Simulation summary

We ran PBE0 on Zn3PbSSe2Te (space group Pm) and found that its computed minimum direct band gap is 2.828 eV.
When Sr2CuCoO6 (space group P4/mmm) (+2% strain along the [100] axis, no transverse cell relaxation) is calculated with GGA-PBEsol, the nearest-neighbor distance averaged over all atoms is 2.037 Å, the d_min(Cu–first shell) is 1.906 Å and the longest Cu bond length in the first coordination shell is 1.984 Å.
We ran PET-OMAD-S (machine-learned potential) on LiCaAgAl (space group F-43m) and found that its lowest optical phonon frequency at Γ (imaginary shown as negative) is 109.0 cm^-1.
We ran PET-OMAD-S (machine-learned potential) on MoZr2C2N (space group P3m1) and found that its polycrystalline shear modulus in the Voigt-Reuss-Hill approximation is 147.5 GPa, its VRH-averaged elastic modulus E is 371.1 GPa, its C11 is 442.1 GPa, its C12 is 153.8 GPa, its C13 is 175.3 GPa and its C33 is 410.6 GPa.
When H2CoO2 (space group P-3m1) (biaxial ε∥ = -1.6%, (0001) plane) is calculated with rev-vdW-DF2, the magnetization M is 0.6 μB/atom.
When VWCN (space group P3m1) is calculated with r²SCAN, the density of states within about 0.2 eV of the Fermi energy is 0.170 states/eV per atom and the average electron speed at the Fermi level is 2.918 10⁵ m/s.
When InGaNSb (space group P3m1) (biaxial ε∥ = -0.5%, (0001) plane) is calculated with GGA-PBEsol, the volume is 21 Å³/atom.
When PtTa2P3F3 (space group Cm) is calculated with PBE+D3(BJ), the a-axis length is 12.43 Å, the lattice constant b is 2.744 Å, the c-axis lattice parameter is 9.362 Å, the ρ is 8.121 g/cc, the nearest-neighbor distance averaged over all atoms is 2.195 Å and the cell angle beta (conventional cell) is 115.1 °.
When In2TeSe (space group P-6m2) (biaxial ε∥ = +1.5%, (0001) plane) is calculated with rev-vdW-DF2, the volume is 34 Å³/atom.
We ran GGA-PBEsol on SrCaV2O6 (space group P4/mmm) and found that its density of states within about 0.2 eV of the Fermi energy is 0.315 states/eV per atom and its spin polarization ratio near the Fermi energy is 10.65 %.
When WAl3N2 (space group Imm2) is calculated with DFT-LDA, the computed bandgap is 0.0 eV.
We ran r2SCAN+rVV10 on ReCl6 (space group R-3) (at 2 GPa) and found that its density of states within about 0.2 eV of the Fermi energy is 0.446 states/eV per atom, its spin polarization ratio near the Fermi energy is 99.68 % and its maximum spin magnetic moment on a single atom is 0.936 μ_B.
When RuCoNiGe6 (space group P3m1) is calculated with r²SCAN, the density of states within about 0.2 eV of the Fermi energy is 0.399 states/eV per atom.
When Sc2GaAlO6 (space group P-6m2) (at 4 gigapascals) is calculated with GGA-PBE, the hole effective mass (harmonic mean over directions) is 1.112 m_e.
We ran GGA-PBE on Mg2ZnPAs (space group P3m1) (remark: without LO-TO splitting) and found that its ω_max(Γ) is 328 cm^-1.
When SrMnSbF (space group P4/nmm) (+0.75% biaxial strain in the (001) plane) is calculated with r²SCAN, the εzz (z normal to the (001) plane) is -0.839 %.
We ran optB88-vdW on cubic YSn3 (-3.6% uniaxial strain parallel to [111]) and found that its computed bandgap is 0.0 eV.
We ran PET-MAD-S 1.6+D3(BJ) (machine-learned potential) on 3R-MoS2 (space group R3m) (+1% biaxial strain in the (0001) plane, other dimensions held) and found that its energy difference ΔE with respect to the unstrained lattice is 3.383 meV/atom and its mean in-plane stress (negative in compression) is 2.913 GPa.
When a two-dimensional crystal of WMoTe4 is calculated with GGA-PBE, the valence band maximum below the vacuum level is 4.7 eV.
When CoNiCuAl3 (space group Cmcm) (at 6 GPa) is calculated with r²SCAN, the density of states within about 0.4 eV of the Fermi energy is 0.450 states/eV per atom.
When PdAuSn8 (space group C222) is calculated with PET-OMAD-S (machine-learned potential), the formation energy from the elements is -0.2 eV per atom.
We ran GGA-PBEsol on TaNbC2 (space group P4/mmm) and found that its bulk modulus B0 is 334 GPa.
We ran PBE+rVV10L on Mn2FeNi (space group P4/mmm) and found that its magnetization M is 1.9 μB/atom.
We ran RPBE on Sc5GaN6 (space group P2/m) and found that its volume is 12 Å³/atom.